Crystal	Theory	Remark	ΔE_seg (reference: most stable solute site in bulk Ru, negative = segregation favored) [eV]
Al diffusion along the (11-22)[1-100] symmetric tilt grain boundary in hcp Ru	RPBE	the same calculation in r2SCAN missed its lab check	-0.29